DFT results

an O vacancy holding one H in amorphous InGaZnO4, charge 0, with H bonded to Zn at 1.67 Å, Zn at 1.70 Å, and 2.47 Å from the nearest O; r²SCAN (remark: a learned potential made the glass); Bader charge of H -0.47 e
H interstitial in amorphous In-Zn-O (In:Zn = 1:1), charge 0, with H bonded to Zn at 1.66 Å, In at 2.22 Å, and 2.16 Å from the nearest O; r²SCAN (remark: a learned potential made the glass); Bader charge of H -0.21 e
H at an O vacancy site in amorphous Ga Zn oxide with Ga and Zn in the atomic ratio 1:1, charge 0, with H bonded to Zn at 1.67 Å, Zn at 1.82 Å, and 2.52 Å from the nearest O; r²SCAN (remark: a learned potential made the glass); Bader charge of H -0.45 e
interstitial H in amorphous In-Ga-Zn oxide (In:Ga:Zn = 4:1:1), charge 0, with H bonded to Zn at 1.81 Å, and 1.86 Å from the nearest O; r²SCAN (remark: a learned potential made the glass); Bader charge of H -0.12 e
ZnSe (F-43m), interstitial H at the coherent twin boundary on (111), a rotation twin, charge +1; r²SCAN; Bader charge of H (on the lowest site in the fault) -0.11 e; distance from H to its nearest atom (on the lowest site in the fault) 1.474 Å; Bader charge of H (far from the fault) -0.11 e; distance from H to its nearest atom (far from the fault) 1.473 Å
Ta (Im-3m, cubic), hydrogen interstitial migration, at the highest saddle for diffusion in three dimensions, H next to 5 Ta; r²SCAN; Bader charge of H -0.69 e; Bader volume of H 4.4 Å³
H at an O vacancy site in amorphous In Ga oxide with In and Ga in the atomic ratio 1:5, charge 0, with H bonded to Ga at 1.58 Å, In at 2.10 Å, and 2.61 Å from the nearest O; r²SCAN (remark: a learned potential made the glass); Bader charge of H -0.43 e
single hydrogen atom at an oxygen vacancy site in amorphous In-Ga-Zn oxide, cation ratio In:Ga:Zn = 1:4:1, charge 0, with H bonded to Ga at 1.68 Å, In at 2.02 Å, and 2.60 Å from the nearest O; r²SCAN (remark: a learned potential made the glass); Bader charge of H -0.44 e
interstitial H in amorphous In-Zn oxide (In:Zn = 1:3), charge 0, with H bonded to Zn at 1.85 Å, Zn at 1.98 Å, In at 2.35 Å, and 2.22 Å from the nearest O; r²SCAN (remark: a learned potential made the glass); Bader charge of H -0.18 e
single hydrogen atom at an oxygen vacancy site in amorphous In-Ga-Zn oxide, cation ratio In:Ga:Zn = 1:3:6, charge 0, with H bonded to Ga at 1.64 Å, In at 2.06 Å, and 2.52 Å from the nearest O; r²SCAN (remark: a learned potential made the glass); Bader charge of H -0.48 e
single hydrogen atom at an oxygen vacancy site in amorphous In-Ga-Zn oxide, cation ratio In:Ga:Zn = 5:1:6, charge 0, with H bonded to In at 1.92 Å, In at 2.16 Å, and 2.53 Å from the nearest O; r²SCAN (remark: a learned potential made the glass); Bader charge of H -0.45 e
Al1 Rh1 (Pm-3m, cubic), interstitial hydrogen, most stable site, H next to 2 Rh; r²SCAN; Bader charge of H -0.38 e; Bader volume of H 3.6 Å³
an extra H atom in amorphous Cu50Zr50, in one cell, at the highest saddle of the easiest endless path, with nearby atoms Zr 1.95, Zr 1.97, Zr 2.00 Å away; r²SCAN (remark: a learned potential made the glass); Bader charge of H -0.85 e; rough partial volume of H 3.3 Å³; largest displacement of a host atom (one of Zr) 0.13 Å
C1 Ta1 (Fm-3m, cubic), hydrogen interstitial migration, at the highest saddle for diffusion in three dimensions, H next to 1 C and 3 Ta; r²SCAN; Bader charge of H -0.30 e; Bader volume of H 2.8 Å³
single hydrogen atom at an oxygen vacancy site in amorphous In-Ga-Zn oxide, cation ratio In:Ga:Zn = 2:1:3, charge 0, with H bonded to Zn at 1.62 Å, In at 1.84 Å, and 2.44 Å from the nearest O; r²SCAN (remark: a learned potential made the glass); Bader charge of H -0.41 e
single hydrogen atom at an oxygen vacancy site in amorphous In-Ga-Sn oxide, cation ratio In:Ga:Sn = 4:1:1, charge 0, with H bonded to In at 1.80 Å, In at 2.11 Å, and 2.49 Å from the nearest O; r²SCAN (remark: a learned potential made the glass); Bader charge of H -0.42 e